Within r2SCAN, FeTaF₆ (iron tantalum fluoride) in Fm3̄m (-1% uniaxial strain along [001]) (remark: doubtful: the run may have ended in a false, metastable or unconverged electronic or spin state) is found to have a lowest Γ-point phonon frequency excluding acoustic modes (imaginary reported as negative) of -905.5 cm-1.
Within PBEsol, In₃GaAlAs₅ (indium gallium aluminum arsenide) in R3m is found to have a lowest Γ-point phonon frequency excluding acoustic modes (imaginary reported as negative) of 33.46 cm-1.